Computed values

Q: What does DFT (r2SCAN) give for a random hcp Ti0.833Al0.167 alloy (remark: this method probably overstates the magnetism)?
A: The mean magnetic moment of Ti is 0.00 μB and the mean magnetic moment of Al is 0.00 μB.